Computed values

Formula  Space group  System  Functional  Theoretical bandgap energy [eV]  experimental value
Ag₂GeS₂Se  #36  (110) facet, d_slab = 12.0 Å  HSE12s  2.2  -
intermetallic CaTl₃  #221  (111) facet, d_slab = 22.0 Å  DFT (LDA)  0.0  bulk CaTl3 (Pm-3m): band gap 0 eV (a metal, no gap)